We ran DFT (r2SCAN) on AlAu3Cu4 [Immm] and found that its computed band-gap energy (incl. SOC) is 0.00 eV.
We ran DFT (r2SCAN) on InTcPa [C2/m] and found that its computed band-gap energy (incl. SOC) is 0.00 eV.
When UBiCaO2 [I4mm] is calculated with DFT (r2SCAN), the computed band-gap energy (incl. SOC) is 0.00 eV.
When Au4PdCa5 [P4/mmm] is calculated with DFT (r2SCAN), the computed band-gap energy (incl. SOC) is 0.00 eV.
When Hf3B3C [Cmcm] is calculated with DFT (r2SCAN), the computed band-gap energy (incl. SOC) is 0.00 eV.
When Ba3AgTe2O9 [P-3m1] is calculated with DFT (r2SCAN), the computed band-gap energy (incl. SOC) is 0.00 eV.
When In4Sn2Bi [R-3m] is calculated with DFT (r2SCAN), the computed band-gap energy (incl. SOC) is 0.00 eV.
We ran DFT (r2SCAN) on PtRh2Ni [P4/mmm] and found that its computed band-gap energy (incl. SOC) is 0.00 eV.
When AuRb2CsO [P4/mmm] is calculated with r2SCAN+rVV10, the computed band-gap energy (incl. SOC) is 0.00 eV.
We ran DFT (r2SCAN) on AlZn2Hf2 [P4/mbm] and found that its computed band-gap energy (incl. SOC) is 0.00 eV.
When CuMoTiHf [F-43m] is calculated with DFT (r2SCAN), the computed band-gap energy (incl. SOC) is 0.00 eV.
When Bi2In3Ba2 [C2/m] is calculated with r2SCAN+rVV10, the computed band-gap energy (incl. SOC) is 0.00 eV.
When AlAcIO6 [P312] is calculated with DFT (r2SCAN), the computed band-gap energy (incl. SOC) is 0.00 eV.
When HfTiMoCo [P4mm] is calculated with DFT (r2SCAN), the computed band-gap energy (incl. SOC) is 0.00 eV.
When PdAgTl2F6 [I4/m] is calculated with DFT (r2SCAN), the computed band-gap energy (incl. SOC) is 0.00 eV.
We ran hybrid DFT (HSE06) on BiAgYb [P6_3mc] and found that its computed band-gap energy (incl. SOC) is 0.00 eV.
We ran DFT (r2SCAN) on Sn4Rh5Ca2 [Fmmm] and found that its computed band-gap energy (incl. SOC) is 0.00 eV.
When Ir2Rh3Ni3 [C2/m] is calculated with DFT (r2SCAN), the computed band-gap energy (incl. SOC) is 0.00 eV.
We ran r2SCAN+rVV10 on Th2AsBr2 [P-3m1] and found that its computed band-gap energy (incl. SOC) is 0.00 eV.
We ran DFT (r2SCAN) on GaRhCoHf [F-43m] and found that its computed band-gap energy (incl. SOC) is 0.00 eV.
When Sn2IrLa5 [Pbam] is calculated with DFT (r2SCAN), the computed band-gap energy (incl. SOC) is 0.00 eV.
We ran r2SCAN+U on W6BaO18 [C2/m] and found that its computed band-gap energy (incl. SOC) is 0.00 eV.
We ran DFT (r2SCAN) on WCo2Rh [Amm2] and found that its computed band-gap energy (incl. SOC) is 0.00 eV.
We ran hybrid DFT (HSE06) on Pd2Te3 [R-3c] and found that its computed band-gap energy (incl. SOC) is 0.00 eV.